hexagonal vanadium diboride, N_B center, substitution level 1/16 by DFT (PBEsol) → substitution energy 3.33 eV
HfS2 (hafnium disulphide), Cl_S center in a sheet, substitution level 1/24 by DFT (r2SCAN) → substitution energy -0.04 eV
RaCdSbF (space group #129), Sn_Sb center, substitution level 1/8 by hybrid DFT (HSE06) → substitution energy 1.15 eV
Ta2AuAl (space group #123), Hg_Al center, substitution level 1/8 by r2SCAN-L (remark: doubtful: it includes the strain energy of another functional's geometry) → substitution energy 2.11 eV
Hf8C3N4 (space group #12), Si_C center (site 1 of 2), substitution level 1/6 by PET-MAD-S 1.6 (machine-learned potential) → substitution energy 3.81 eV
AuCu2AlS4 (space group #121), Cd_Al center, substitution level 1/4 by DFT (r2SCAN) → substitution energy 2.17 eV
K3CrO8 (space group #121), Ba_K center (12-fold site), substitution level 1/6 by DFT (PBEsol) → substitution energy -1.31 eV
TiHfCN (space group #99), vanadium-for-Ti substitution (next to 5 C and 1 N), substitution level 1/12 by hybrid DFT (HSE06) (remark: doubtful: it includes the strain energy of another functional's geometry) → substitution energy 1.49 eV
MnCuGa (space group #194), Ag_Cu center, substitution level 1/12 by BEEF-vdW (remark: doubtful: it includes the strain energy of another functional's geometry) → substitution energy 0.78 eV
Ni3In (space group P63/mmc), Pd substituting for Ni, 1 in 18 by vdW-DF-C09 (remark: doubtful: it includes the strain energy of another functional's geometry) → substitution energy -0.29 eV
L21 NbRu2Al, Li_Nb center, substitution level 1/8 by r2SCAN+SOC → substitution energy 2.75 eV
CdHg2S2Se (space group #36), Cl_Se center, substitution level 1/6 by hybrid DFT (HSE06) (remark: doubtful: it includes the strain energy of another functional's geometry) → substitution energy 0.14 eV
CsRb2YI6 (space group R3), Br substituting for I (site 1 of 2), 1 in 18 by PET-OMat-S (machine-learned potential) → substitution energy -0.65 eV
Mo2PtAl9 (space group #146), Ga_Al center (site 3 of 5), substitution level 1/36 by SOGGA → substitution energy 0.16 eV
Be3ZnTe4 (space group #215), S_Te center, substitution level 1/32 by hybrid DFT (HSE06) → substitution energy -0.64 eV
K4SnO4 (potassium orthostannate) (space group #2), Sr_K center (site 4 of 4), substitution level 1/16 by DFT (r2SCAN) → substitution energy -0.94 eV